Calculated properties

r2SCAN run on SnGaGd₆ in Fm3̄m, #225 finished: ρ_calc = 8.38 g/cc, signed distance to the hull of all other phases (positive above) = 32 meV per atom, atomization energy per atom = 4.20 eV/atom, DOS at the Fermi level = 0.58 per eV per atom
r2SCAN+rVV10 run on cadmium(II) chloride in P6₃mc, #186 finished: B_0 = 23 GPa
r2SCAN run on CsAl(SO4)2 in P-3m1 finished: volume = 15.4 A^3/atom
PBE run on Pd₃LaO₄ in Pm3̄n, #223 finished: E_f = -1.35 eV/atom